Simulation summary

compound & space group & system & theory & result \\
\hline
C3H9ClSn & P21/m & at 1 GPa & HSE06+BSE & binding energy of the lowest direct exciton 1.444 eV; energy of the lowest bright exciton 4.758 eV; refractive index at 589 nm with excitons 1.812 \\
CeSeF & No. 194 & - & SevenNet-l3i5 (machine-learned potential) & bulk modulus 73 GPa \\
MnAu2Ga & Fm-3m & on the lattice of MnRh2Ga & DFT (PBEsol) & magnetic moment 0.88 μB/atom \\
Pd$_2$Fe$_5$Mn & No. 47 & -1% biaxial strain in the (001) plane & r2SCAN meta-GGA & longest distance from Fe to its first shell of neighbours 3.300 Å; strain normal to the (001) plane 1.733 % \\
Cs2WCl4I2 & I4/mmm & - & PET-MAD-S 1.6 (machine-learned potential) & elastic constant C44 9.54 GPa; Poisson's ratio (Hill average) 0.249; longitudinal speed of sound in a polycrystal 2.158 km/s; transverse speed of sound in a polycrystal 1.248 km/s; elastic Debye temperature 127.1 K \\
C$_6$H$_{10}$Br$_2$HgN$_2$S$_4$ & No. 2 & - & HSE06+D3 & calculated smallest direct gap 4.081 eV \\
TaSn$_2$TiO$_6$ & No. 225 & - & r2SCAN meta-GGA & formation energy -2.27 eV/atom \\
CuPt$_5$P & No. 123 & - & WC & density of states within about 0.2 eV of the Fermi level 0.768 states/eV per atom \\
KSbF6 & Fm-3m & +0.5% uniaxial strain along [001] & DFT (PBEsol) & energy relative to the unstrained cell -0.061 meV/atom; uniaxial stress, positive in tension 0.197 GPa \\
MgC$_2$ (magnesium acetylide) & No. 136 & -0.8% biaxial strain in the (001) plane & HSE06 hybrid DFT & calculated band gap 3.78 eV \\
Pb$_2$NiWO$_6$ (lead nickel tungstate) & No. 12 & - & DFT (PBEsol) & largest spin moment on one atom 1.577 μB \\
HfBa$_2$O$_4$ & No. 139 & at 15 GPa & HSE06 hybrid DFT & volume 15.0 Å³/atom \\